First-principles data

formula & space group & case & measured & functional & remark & result \\
\hline
CuCr2Se4 & I41/amd & Co substituting for Cr, 1 in 8 & - & LDA & - & substitution energy E$_{sub}$ 0.28 eV \\
AlB2-type zirconium diboride(11$\bar{2}$0) & - & 9.4 Å thin film & - & RPBE & doubtful: it includes the strain energy of another functional's geometry & surface formation energy 3.37 J m⁻² \\
beta-GaSe & P63/mmc & sheet, 4 layers & GaSe (phase not stated): electron affinity 3.35 eV & PBE+D4 & - & E$_{vac}$ − E$_{CBM}$ 4.04 eV \\
defect chalcopyrite CdGa2Se4 & I-4 & - & - & r2SCAN & doubtful: it includes the strain energy of another functional's geometry & E$_{form}$ -0.74 eV atom⁻¹ \\